Calculated properties

| compound | symmetry | theory | maximum local magnetic moment [Bohr magnetons] | J<sub>s</sub> [T] | modulus of the electron spin polarization P(E<sub>F</sub>) [%] |
|---|---|---|---|---|---|
| TiTaMn4 | F-43m | r2SCAN meta-GGA | 2.23 | 0.00 | 0.00 |